Calculated properties

Task: estimate the r²SCAN result for 193Ir Mössbauer spectroscopy of tetragonal LaTiIr$_2$Ga (I$\bar{4}$m2).
Answer: quadrupole splitting (Ir) -5.05 mm/s, field gradient Vzz (Ir) -29.8 ×10²¹ V/m² and field gradient's asymmetry (Ir) 0.78

Q: What does r2SCAN with HSE06 band edges give for a titanium dopant on an aluminum site in α-CaAlF$_5$ (C2/c) (in the growth regime where the defect forms most readily)?
A: The formation energy with Fermi level at valence band top (charge +1) is -4.86 eV, the formation energy with Fermi level at valence band top (charge 0) is 0.12 eV and the formation energy with Fermi level at valence band top (charge -1) is 8.42 eV.

Task: estimate the r2SCAN with HSE06 band edges result for monoclinic SrAl$_2$GeO$_6$ (C2/c) (remark: only lower bounds).
Answer: p type limit above valence band 2.23 eV and n type limit below conduction band 1.14 eV

Task: estimate the r2SCAN+SOC result for tetragonal Fe$_4$CuZn$_4$ (I4/mmm).
Answer: magnetic anisotropy constant -1.15 MJ/m³ and magnetic anisotropy energy -0.20 meV per magnetic atom

Q: What does r2SCAN+rVV10 give for 197Au Mössbauer spectroscopy of monoclinic HgAu$_2$Se$_2$ (C2/m)?
A: The quadrupole splitting (Au) is -5.17 mm/s, the field gradient Vzz (Au) is -48.6 ×10²¹ V/m² and the field gradient's asymmetry (Au) is 0.11.

Task: estimate the r²SCAN result for orthorhombic PrPtSn (Pnma).
Answer: field gradient Vzz (Pt) 9.09 ×10²¹ V/m² and field gradient's asymmetry (Pt) 0.67

Q: What does r²SCAN give for monoclinic Cu$_2$IrO$_5$ (C2/c)?
A: The quadrupole coupling size (Ir) is 331 MHz and the highest NQR line (Ir) is 171 MHz.

Task: estimate the r2SCAN+rVV10 with HSE06 band edges result for a native molybdenum interstitial in 3R-MoSe$_2$.
Answer: transition level above valence band (+3/+2) 0.03 eV and transition level above valence band (+2/+1) 0.38 eV